| formula | theory | remark | result |
|---|---|---|---|
| interstitial O in amorphous In-Ga oxide (In:Ga = 3:1) | HSE06 (relaxed in HSE06) | a learned potential made the glass; not checked against measurements, and a related check on crystals missed | std. dev. of the charge-state transition level ε(0/-2) over sites 0.13 eV; width (standard deviation) of the distribution over sites of VBM-referenced (0/-1) transition levels 0.26 eV |
| interstitial H in amorphous In-Sc oxide (In:Sc = 5:1) | HSE06 (relaxed in HSE06) | a learned potential made the glass; not checked against measurements; the RPA puts such levels lower in energy; some of its traps are shallow in r2SCAN, and may ionise in a larger cell | std. dev. of the charge-state transition level ε(+1/-1) over sites 0.25 eV; σ of ε(+1/-1) over sites, after any downhill hop at each charge 0.28 eV |
| interstitial H in amorphous In-Sn oxide (In:Sn = 5:1) | HSE06 (relaxed in HSE06) | a learned potential made the glass; not checked against measurements; the RPA puts such levels lower in energy | site-to-site standard deviation of the charge transition level ε(+1/-1) with the -1 state restricted to the hydride 0.23 eV |
| one Cl atom replacing one O atom in amorphous In-Ga-Zn oxide (In:Ga:Zn atomic ratio 3:2:1) | DFT-r2SCAN | a learned potential made the glass; not checked against measurements; some of its traps are shallow in r2SCAN, and may ionise in a larger cell | std. dev. of the charge-state transition level ε(+1/-1) over sites 0.31 eV |
| H at an O vacancy site in amorphous In Mg oxide with In and Mg in the atomic ratio 5:1 | DFT-r2SCAN | a learned potential made the glass; not checked against measurements; the RPA puts such levels lower in energy; only 6 of 12 sites gave a value; leaves out sites that trap nothing; some of its traps are shallow in r2SCAN, and may ionise in a larger cell | std. dev. of the charge-state transition level ε(+1/-1) over sites 0.35 eV; σ of ε(+1/-1) over sites, after any downhill hop at each charge 0.37 eV |
| H_i defect in amorphous In-Ge oxide, cation ratio In:Ge = 5:1 | DD-PBE0 | a learned potential made the glass; not checked against measurements; some of its traps are shallow in r2SCAN, and may ionise in a larger cell | std. dev. of the charge-state transition level ε(+1/-1) over sites 0.18 eV; σ of ε(+1/-1) over sites, after any downhill hop at each charge 0.18 eV |
| V_OH defect (one H inside an O vacancy) in a-In-Sn-Zn-O with In:Sn:Zn = 4:1:1 | DD-PBE0 | a learned potential made the glass; not checked against measurements; some of its traps are shallow in r2SCAN, and may ionise in a larger cell; leaves out sites that trap nothing; at some sites another trap is over 1 eV lower | std. dev. of the charge-state transition level ε(+1/-1) over sites 0.35 eV; σ of ε(+1/-1) over sites, after any downhill hop at each charge 0.33 eV |
| V_OH defect (one H inside an O vacancy) in a-In-Ga-Sn-O with In:Ga:Sn = 1:1:1 | DFT-r2SCAN | a learned potential made the glass; not checked against measurements; the RPA puts such levels lower in energy; some of its traps are shallow in r2SCAN, and may ionise in a larger cell; at some sites another trap is over 1 eV lower | std. dev. of the charge-state transition level ε(+1/-1) over sites 0.23 eV; σ of ε(+1/-1) over sites, after any downhill hop at each charge 0.32 eV |
| V_O defect in amorphous Sn-Zn oxide, Sn/Zn = 1/1 | HSE06 (relaxed in HSE06) | a learned potential made the glass; not checked against measurements; the RPA puts such levels lower in energy; some of its traps are shallow in r2SCAN, and may ionise in a larger cell | std. dev. of the charge-state transition level ε(+2/0) over sites 0.38 eV; σ of ε(+2/0) over sites, after any downhill hop at each charge 0.31 eV; site-to-site spread (SD) of the +2/0 CTL, both charge states held at one site 0.25 eV |